Calculated properties

gas-phase reaction ZrClI$_3$ + HI → ZrI$_4$ + HCl; ωB97M-V//ωB97X-D3(BJ) (remark: this method missed its lab check on activation energies); activation enthalpy ΔH‡ at 298 K for the singlet pathway from isolated reactants: 42.7 kJ/mol
the gas-phase protolysis Rh(hfac)(CO)2 + HCOOH → Rh(HCOO)(CO)2 + Hhfac, Hhfac: hexafluoroacetylacetone (enol), hfac: hexafluoroacetylacetonate; PBE0-D3(BJ)//ωB97X-D3(BJ) (remark: the same calculation in ωB97M-V missed its lab check on activation energies; the saddle lies below the separated products; part of the path wasn't followed, so the barrier may be higher); activation enthalpy ΔH‡ at 298 K for the singlet pathway from isolated reactants: 14.0 kJ/mol
gas-phase abstraction Hf(N(CH$_3$)$_2$)4 + CH$_3$ → Hf(CH$_3$NCH$_2$)(N(CH$_3$)$_2$)3 + CH$_4$; PBE0-D3(BJ)//ωB97X-D3(BJ) (remark: the same calculation in ωB97M-V missed its lab check on activation energies); 298 K activation enthalpy for the doublet channel measured from the separated-reactant asymptote: 15.7 kJ/mol
gas-phase silyl group transfer between Co(CH$_2$CHCH$_2$)(CO)$_3$ and Si$_2$Cl$_6$ producing Co(SiCl$_3$)(CO)$_3$ and SiCl$_3$CH$_2$CHCH$_2$; PW6B95-D3(BJ)//ωB97X-D3(BJ) (remark: not checked against measurements; part of the path wasn't followed, so the barrier may be higher); activation enthalpy ΔH‡ at 298 K for the singlet pathway from isolated reactants: 136.8 kJ/mol
gas-phase abstraction Ti(CH3)2Cp2 + NH2 → Ti(CH2)(CH3)Cp2 + NH3; PW6B95-D3(BJ)//ωB97X-D3(BJ) (remark: the same calculation in ωB97M-V missed its lab check on activation energies); 298 K activation enthalpy for the doublet channel measured from the separated-reactant asymptote: 7.1 kJ/mol
gas-phase silylation reaction Ni(acac)2 + SiH$_2$Cl$_2$ ⟶ Ni(SiHCl$_2$)(acac) + H(acac), Hacac: acetylacetone (enol), acac: acetylacetonate; ωB97M-V//ωB97X-D3(BJ) (remark: not checked against measurements; the saddle lies below the separated products; a ground state's spin is unsure); ΔH‡(298 K) relative to separated reactants on the triplet surface: 123.9 kJ/mol
gas-phase protolytic ligand exchange between Al(CH₃)₂Cl and (CH₃)₂NNH₂ forming Al(CH₃N(CH₃)NH)(CH₃)Cl and CH₄; CCSD(T)//ωB97X-D3(BJ) (remark: the same calculation in ωB97M-V missed its lab check on activation energies); activation enthalpy ΔH‡ at 298 K for the singlet pathway from isolated reactants: 10.9 kJ/mol
gas-phase reaction In(CH$_3$)$_3$ + CH$_3$CH$_2$OH → In(CH$_3$CH$_2$O)(CH$_3$)$_2$ + CH$_4$; r2SCAN-D4//ωB97X-D3(BJ) (remark: the same calculation in ωB97M-V missed its lab check on activation energies); activation enthalpy ΔH‡ at 298 K for the singlet pathway from isolated reactants: 9.7 kJ/mol